{"formula": "Mg6GaSn", "sg": "P4/mmm", "case": "neutral Ga-on-Mg antisite defect (Ga(Mg)) (next to 8 Mg and 4 Sn), 32-atom cell, from the pure elements", "xc": "DFT-PBEsol", "formation energy [eV]": 0.12}
{"formula": "B1 zinc monoxide", "case": "neutral Zn vacancy defect (Vac(Zn)), 32-atom cell, Zn-rich", "xc": "PET-OMat-S (machine-learned potential)", "formation energy [eV]": 3.46}
{"formula": "Ba3Pt4Zn7", "sg": "P-1", "case": "neutral Zn-on-Pt antisite defect (Zn(Pt)) (7-fold site), 28-atom cell, from the pure elements", "xc": "r2SCAN+D3(BJ)", "formation energy [eV]": 1.66}
{"formula": "La2Pd4Ga3Si", "sg": "C222", "case": "neutral Ga vacancy defect (Vac(Ga)) (5-fold site), 30-atom cell, from the pure elements", "xc": "rev-vdW-DF2", "remark": "doubtful: it includes the strain energy of another functional's geometry", "formation energy [eV]": 1.90}